Calculated properties

We ran DFT-r2SCAN on the O_{i}–Al_{Si} center in diamond cubic Si (Fd-3m) (charge -1, C1 but nearly Cs symmetry, local vibrational mode: the 2nd highest of 2) and found that its harmonic wavenumber is 611 cm-1, its harmonic wavenumber (64-site cell, one k-point) is 625 cm-1, its harmonic wavenumber (¹⁸O in place of ¹⁶O at the defect's O) is 608 cm-1 and its harmonic wavenumber (³⁰Si in place of ²⁸Si at a Si 1.59 Å from the defect's O) is 603 cm-1.